{"formula": "Cr3 Ti2", "sg": "No. 139", "xc": "MS-B86bl", "remark": "doubtful: it includes the strain energy of another functional's geometry", "formation enthalpy [eV atom⁻¹]": 0.15}
{"formula": "Ba1 O7 Ti2 Zr1", "sg": "No. 5", "xc": "r2SCAN-L", "formation enthalpy [eV atom⁻¹]": -3.33}